First-principles data

formula, system, method, remark, result
NH3 adsorbed on the (10-15) surface of ruthenium precovered with 1.2 dmbd per nm², "1.69 nm² cell, dmbd: 2,3-dimethylbutadiene", r2SCAN+rVV10//rev-vdW-DF2, the same calculation in rev-vdW-DF2 missed its lab check on clean surfaces, E_ads (negative if bound) -1.33 eV
CO adsorbed on α-cristobalite SiO2(101) with 4.9 NH2 per nm², "coverage 0.61 per nm², intact", RPBE-D3//r2SCAN+rVV10, "not checked against measurements; the surface is metastable, as it has a lower form; at best metastable, as a reacted form is lower in r2SCAN+rVV10", adsorption energy E_ads (negative = exothermic) -0.19 eV
RuO2 adsorbed on Al/Ru-terminated RuAl(110), -, rev-vdW-DF2, this method missed its lab check, E_ads (negative if bound) -5.28 eV; formation energy referenced to solid Ru and gas-phase H2O and H2 0.75 eV
"RuCp2 adsorbed on Ge(110), with one H on each top Ge atom", "coverage 0.74 per nm², intact", HSE06-D3//r2SCAN+rVV10, not checked against measurements, adsorption energy E_ads (negative = exothermic) -0.52 eV
CH3 adsorbed on (110)-oriented NiAl with Al/Ni termination after predeposition of 22.4 Ni atoms/nm², 0.94 nm² cell, RPBE//rev-vdW-DF2, the same calculation in rev-vdW-DF2 missed its lab check on clean surfaces; the surface itself rearranges; the program warned about an electronic state; the layer rearranges into a lower form than its reference, E_ads (negative if bound) -2.21 eV; ΔE_ads relative to the clean surface (positive = weaker adsorption) -1.09 eV
CH3 adsorbed on Si-terminated tetragonal WSi2(112) precovered with 4.0 N(CH3)2 per nm², 1.24 nm² cell, optB88-vdW//rev-vdW-DF2, the same calculation in rev-vdW-DF2 missed its lab check on clean surfaces, E_ads (negative if bound) -2.54 eV; ΔE_ads relative to the clean surface (positive = weaker adsorption) 0.34 eV
HI adsorbed on the Mo(321) surface precovered with 6.3 × 10^14 I atoms/cm², 1.11 nm² cell, rev-vdW-DF2, this method missed its lab check on clean surfaces; an adsorbed state may be short-lived, E_ads (negative if bound) -0.50 eV; ΔE_ads relative to the clean surface (positive = weaker adsorption) 0.47 eV
"SiMe3Cl adsorbed on fluorinated rutile GeO2(110), with 5.6 terminal F and 5.6 bridging F per nm²", "coverage 0.93 per nm², intact", rev-vdW-DF2//r2SCAN+rVV10, not checked against measurements; depends on the slab's thickness, adsorption energy E_ads (negative = exothermic) -0.39 eV
"HNMe2 adsorbed on Si(100)-(2×1), with one Br on each dimer atom", "coverage 0.85 per nm², intact", RPBE-D3//r2SCAN+rVV10, not checked against measurements, adsorption energy E_ads (negative = exothermic) -0.30 eV
BF3 on the bare In0.5Ga0.5As(110) surface, "coverage 0.69 per nm², intact", rev-vdW-DF2//r2SCAN+rVV10, the same calculation in r2SCAN+rVV10 missed its lab check; the alloy is an ordered stand-in, adsorption energy E_ads (negative = exothermic) -0.48 eV
CoH(PF3)4 on Si-terminated CoSi2(111) with 6.1 preadsorbed Si atoms per nm², 1.49 nm² cell, rev-vdW-DF2, this method missed its lab check on clean surfaces, E_ads (negative if bound) -0.67 eV; ΔE_ads relative to the clean surface (positive = weaker adsorption) -0.12 eV
SiH3CH3 adsorbed on Si-terminated tetragonal MoSi2(112) precovered with 2.4 (CH3)3CN per nm², 1.65 nm² cell, RPBE//rev-vdW-DF2, the same calculation in rev-vdW-DF2 missed its lab check on clean surfaces, E_ads (negative if bound) 0.20 eV
NiCp(NO) adsorbed on Ni/Si-terminated NiSi(111) precovered with 2.6 H per nm², 1.16 nm² cell, rev-vdW-DF2, this method missed its lab check on clean surfaces, E_ads (negative if bound) -2.27 eV; ΔE_ads relative to the clean surface (positive = weaker adsorption) 0.49 eV
GaMe3 adsorbed on β-Si3N4(10-10) with 4.5 NH2 and 4.5 NH per nm², "coverage 0.76 per nm², intact", HSE06-D3//r2SCAN+rVV10, not checked against measurements, adsorption energy E_ads (negative = exothermic) -1.28 eV
C2H6 adsorption on GaN(0001) covered by NH2 on 0.75 and NH3 on 0.25 of the top Ga atoms, "coverage 0.95 per nm², intact", RPBE-D3//r2SCAN+rVV10, not checked against measurements; the slab has an unscreened polarization field, adsorption energy E_ads (negative = exothermic) -0.22 eV
Si2H6 adsorbed on Si-terminated NiSi2(111) precovered with 15.6 Ni per nm², 1.15 nm² cell, RPBE//rev-vdW-DF2, the same calculation in rev-vdW-DF2 missed its lab check on clean surfaces; the surface itself rearranges; an adsorbate has partly split, E_ads (negative if bound) -1.53 eV
SiH3CH3 adsorbate on the CoSi(100) slab with mixed Co–Si termination and a pre-existing adlayer of 6.8 CH3 units per nm², 1.17 nm² cell, RPBE//rev-vdW-DF2, the same calculation in rev-vdW-DF2 missed its lab check on clean surfaces, E_ads (negative if bound) 0.67 eV
Al(CH3)2Cl adsorbed on Al-terminated θ-CuAl2(001) precovered with 6.8 I per nm², 1.46 nm² cell, rev-vdW-DF2, this method missed its lab check on clean surfaces, E_ads (negative if bound) -0.58 eV
Si(OEt)4 adsorbed on bare Pd(111), "coverage 0.95 per nm², intact", rev-vdW-DF2, the same calculation in r2SCAN+rVV10 missed its lab check, adsorption energy E_ads (negative = exothermic) -1.30 eV
adsorbed N2 on Rh(111) with preadsorbed CO at 9.9 per nm², 1.01 nm² cell, r2SCAN+rVV10//rev-vdW-DF2, the same calculation in rev-vdW-DF2 missed its lab check on clean surfaces; the slab's lower magnetic state isn't used, E_ads (negative if bound) -0.58 eV; ΔE_ads relative to the clean surface (positive = weaker adsorption) 0.18 eV
SiH4 on Si-terminated NbSi2(10-12) with 9.1 Cl atoms per nm² preadsorbed, 1.53 nm² cell, RPBE//rev-vdW-DF2, the same calculation in rev-vdW-DF2 missed its lab check on clean surfaces; the surface itself rearranges; an adsorbed state may be short-lived; the layer has a lower arrangement that the search missed; the search may have missed a lower arrangement of the layer; may include a further rebuilding of the surface, E_ads (negative if bound) 0.16 eV
"ZnEt2 adsorbed on hydroxylated α-Al2O3(1-102), with 4.1 terminal OH and 4.1 bridging OH per nm²", "coverage 0.82 per nm², intact", r2SCAN+rVV10, not checked against measurements, adsorption energy E_ads (negative = exothermic) -1.46 eV
"BCl3 adsorbed on AlN(10-10), with one F on each top Al and one H on each top N", "coverage 1.08 per nm², intact", r2SCAN+rVV10, "not checked against measurements; at best metastable, as a reacted form is lower in r2SCAN+rVV10", adsorption energy E_ads (negative = exothermic) -0.48 eV
"MoO2Cl2 adsorbed on fluorinated bixbyite Y2O3(111), with 9.3 F per nm²", "coverage 0.52 per nm², intact", HSE06-D3//r2SCAN+rVV10, not checked against measurements; one of several forms of this termination, adsorption energy E_ads (negative = exothermic) -2.25 eV